Formula  Space group  Theory  Result
Mn1 Ni12 Si3  #123  DFT-r2SCAN  mean atoms-in-molecules (AIM) basin volume for Mn 9.9 Å^3; mean atoms-in-molecules (AIM) basin volume for Ni 10.6 Å^3; mean atoms-in-molecules (AIM) basin volume for Si 10.8 Å^3
Cu2 In1 La1 Si1  #129  DFT-r2SCAN  mean atoms-in-molecules (AIM) basin volume for La 21.8 Å^3; mean atoms-in-molecules (AIM) basin volume for Cu 16.2 Å^3; mean atoms-in-molecules (AIM) basin volume for In 22.4 Å^3; mean atoms-in-molecules (AIM) basin volume for Si 18.8 Å^3
Na3Ca2TaO6  C2/m  DFT-r2SCAN  mean atoms-in-molecules (AIM) basin volume for Na 8.4 Å^3; mean atoms-in-molecules (AIM) basin volume for Ca 11.4 Å^3; mean atoms-in-molecules (AIM) basin volume for Ta 9.2 Å^3; mean atoms-in-molecules (AIM) basin volume for O 16.1 Å^3
Mo3Rh2Ir3  Immm  DFT-r2SCAN  mean atoms-in-molecules (AIM) basin volume for Mo 12.5 Å^3; mean atoms-in-molecules (AIM) basin volume for Rh 14.4 Å^3; mean atoms-in-molecules (AIM) basin volume for Ir 16.5 Å^3
Au2 In1 Tm2  #127  DFT-r2SCAN  mean atoms-in-molecules (AIM) basin volume for Tm 15.4 Å^3; mean atoms-in-molecules (AIM) basin volume for Au 27.1 Å^3; mean atoms-in-molecules (AIM) basin volume for In 26.8 Å^3
Ba2 Bi1 Mg1 Sb1  #36  r2SCAN+rVV10  mean atoms-in-molecules (AIM) basin volume for Ba 31.5 Å^3; mean atoms-in-molecules (AIM) basin volume for Mg 9.2 Å^3; mean atoms-in-molecules (AIM) basin volume for Bi 65.9 Å^3; mean atoms-in-molecules (AIM) basin volume for Sb 55.9 Å^3
Au4 Mn1  #71  DFT-r2SCAN  mean atoms-in-molecules (AIM) basin volume for Mn 11.0 Å^3; mean atoms-in-molecules (AIM) basin volume for Au 18.8 Å^3
Fe1 Ga2 Sc1  #62  DFT-r2SCAN  mean atoms-in-molecules (AIM) basin volume for Sc 11.4 Å^3; mean atoms-in-molecules (AIM) basin volume for Fe 15.4 Å^3; mean atoms-in-molecules (AIM) basin volume for Ga 18.8 Å^3
Ga1 La1 Si1  #194  DFT-r2SCAN  mean atoms-in-molecules (AIM) basin volume for La 23.5 Å^3; mean atoms-in-molecules (AIM) basin volume for Ga 20.5 Å^3; mean atoms-in-molecules (AIM) basin volume for Si 23.4 Å^3
Cu5 Sc4 Ti1  #123  DFT-r2SCAN  mean atoms-in-molecules (AIM) basin volume for Sc 11.5 Å^3; mean atoms-in-molecules (AIM) basin volume for Ti 11.8 Å^3; mean atoms-in-molecules (AIM) basin volume for Cu 21.2 Å^3
Bi1 Eu3 Hf4 O14  #166  DFT-r2SCAN  mean atoms-in-molecules (AIM) basin volume for Eu 15.3 Å^3; mean atoms-in-molecules (AIM) basin volume for Bi 17.2 Å^3; mean atoms-in-molecules (AIM) basin volume for Hf 9.9 Å^3; mean atoms-in-molecules (AIM) basin volume for O 13.9 Å^3
F2 O5 Sb4  #14  r2SCAN+rVV10  mean atoms-in-molecules (AIM) basin volume for Sb 21.2 Å^3; mean atoms-in-molecules (AIM) basin volume for O 15.0 Å^3; mean atoms-in-molecules (AIM) basin volume for F 16.9 Å^3
Fe2 In1 Pd8  #12  DFT-r2SCAN  mean atoms-in-molecules (AIM) basin volume for Fe 10.7 Å^3; mean atoms-in-molecules (AIM) basin volume for Pd 16.1 Å^3; mean atoms-in-molecules (AIM) basin volume for In 14.7 Å^3
Ga1 Ge1 Te3 Tl1  #63  r2SCAN+rVV10  mean atoms-in-molecules (AIM) basin volume for Tl 31.1 Å^3; mean atoms-in-molecules (AIM) basin volume for Ga 16.4 Å^3; mean atoms-in-molecules (AIM) basin volume for Ge 19.4 Å^3; mean atoms-in-molecules (AIM) basin volume for Te 37.7 Å^3
I4 O12 Pt1  #2  r2SCAN+rVV10  mean atoms-in-molecules (AIM) basin volume for Pt 12.4 Å^3; mean atoms-in-molecules (AIM) basin volume for I 15.9 Å^3; mean atoms-in-molecules (AIM) basin volume for O 14.4 Å^3
Ca3Si5  Fdd2  DFT-r2SCAN  mean atoms-in-molecules (AIM) basin volume for Ca 14.3 Å^3; mean atoms-in-molecules (AIM) basin volume for Si 27.3 Å^3
Ag2 Ge1 Rb2 S4  #15  r2SCAN+rVV10  mean atoms-in-molecules (AIM) basin volume for Rb 27.4 Å^3; mean atoms-in-molecules (AIM) basin volume for Ag 22.9 Å^3; mean atoms-in-molecules (AIM) basin volume for Ge 12.6 Å^3; mean atoms-in-molecules (AIM) basin volume for S 29.5 Å^3
Mo2 O8 Pr1 Tl1  #60  DFT-r2SCAN  mean atoms-in-molecules (AIM) basin volume for Tl 30.6 Å^3; mean atoms-in-molecules (AIM) basin volume for Pr 16.8 Å^3; mean atoms-in-molecules (AIM) basin volume for Mo 10.2 Å^3; mean atoms-in-molecules (AIM) basin volume for O 16.1 Å^3
Ba1 Ca2 La1 Pd1  #123  DFT-r2SCAN  mean atoms-in-molecules (AIM) basin volume for Ba 44.3 Å^3; mean atoms-in-molecules (AIM) basin volume for Ca 21.8 Å^3; mean atoms-in-molecules (AIM) basin volume for La 52.0 Å^3; mean atoms-in-molecules (AIM) basin volume for Pd 58.0 Å^3
Ge2 Mg2 Ni3  #160  DFT-r2SCAN  mean atoms-in-molecules (AIM) basin volume for Mg 5.3 Å^3; mean atoms-in-molecules (AIM) basin volume for Ni 15.3 Å^3; mean atoms-in-molecules (AIM) basin volume for Ge 20.2 Å^3
Fe2 Mn1 Ta3  #65  DFT-r2SCAN  mean atoms-in-molecules (AIM) basin volume for Ta 14.6 Å^3; mean atoms-in-molecules (AIM) basin volume for Mn 13.9 Å^3; mean atoms-in-molecules (AIM) basin volume for Fe 13.9 Å^3
TlCeCdBr6  P-31c  r2SCAN+U  mean atoms-in-molecules (AIM) basin volume for Tl 34.7 Å^3; mean atoms-in-molecules (AIM) basin volume for Ce 21.2 Å^3; mean atoms-in-molecules (AIM) basin volume for Cd 17.3 Å^3; mean atoms-in-molecules (AIM) basin volume for Br 42.0 Å^3
Sc2Au4ZnAl  R-3m  DFT-r2SCAN  mean atoms-in-molecules (AIM) basin volume for Sc 10.2 Å^3; mean atoms-in-molecules (AIM) basin volume for Au 24.2 Å^3; mean atoms-in-molecules (AIM) basin volume for Zn 13.7 Å^3; mean atoms-in-molecules (AIM) basin volume for Al 9.0 Å^3
V3CoNi12  P4/mmm  DFT-r2SCAN  mean atoms-in-molecules (AIM) basin volume for V 9.0 Å^3; mean atoms-in-molecules (AIM) basin volume for Co 10.6 Å^3; mean atoms-in-molecules (AIM) basin volume for Ni 11.3 Å^3
Na2 Pa1 Se4 Sn1  #10  r2SCAN+rVV10  mean atoms-in-molecules (AIM) basin volume for Na 9.8 Å^3; mean atoms-in-molecules (AIM) basin volume for Pa 21.6 Å^3; mean atoms-in-molecules (AIM) basin volume for Sn 23.1 Å^3; mean atoms-in-molecules (AIM) basin volume for Se 36.7 Å^3
PdAg2Au3  Fddd  DFT-r2SCAN  mean atoms-in-molecules (AIM) basin volume for Pd 16.4 Å^3; mean atoms-in-molecules (AIM) basin volume for Ag 15.4 Å^3; mean atoms-in-molecules (AIM) basin volume for Au 18.1 Å^3
La5 Pt2  #15  DFT-r2SCAN  mean atoms-in-molecules (AIM) basin volume for La 30.2 Å^3; mean atoms-in-molecules (AIM) basin volume for Pt 35.3 Å^3
Bi1 Sc2 Sn3  #141  DFT-r2SCAN  mean atoms-in-molecules (AIM) basin volume for Sc 13.3 Å^3; mean atoms-in-molecules (AIM) basin volume for Sn 30.4 Å^3; mean atoms-in-molecules (AIM) basin volume for Bi 30.3 Å^3
Br12 Cs4 Mn3 Sn1  #229  r2SCAN+U+rVV10  mean atoms-in-molecules (AIM) basin volume for Cs 38.6 Å^3; mean atoms-in-molecules (AIM) basin volume for Mn 12.3 Å^3; mean atoms-in-molecules (AIM) basin volume for Sn 21.1 Å^3; mean atoms-in-molecules (AIM) basin volume for Br 37.0 Å^3
Cu1 Ru5 Si4  #123  DFT-r2SCAN  mean atoms-in-molecules (AIM) basin volume for Ru 15.3 Å^3; mean atoms-in-molecules (AIM) basin volume for Cu 11.0 Å^3; mean atoms-in-molecules (AIM) basin volume for Si 9.3 Å^3
Al1 As1 S4  #16  r2SCAN+rVV10  mean atoms-in-molecules (AIM) basin volume for Al 5.2 Å^3; mean atoms-in-molecules (AIM) basin volume for As 14.2 Å^3; mean atoms-in-molecules (AIM) basin volume for S 33.6 Å^3
Ni6 Si1 Zn5  #71  DFT-r2SCAN  mean atoms-in-molecules (AIM) basin volume for Ni 11.8 Å^3; mean atoms-in-molecules (AIM) basin volume for Zn 11.1 Å^3; mean atoms-in-molecules (AIM) basin volume for Si 11.1 Å^3